{"compound": "rhombohedral Ge5Si3Sn2", "space_group": "No. 160", "method": "PET-OMAD-S (machine-learned potential)", "atomic volume [A^3/atom]": 24}
{"compound": "tetragonal Ir2SnTi", "space_group": "No. 139", "method": "MS0", "atomic volume [A^3/atom]": 15}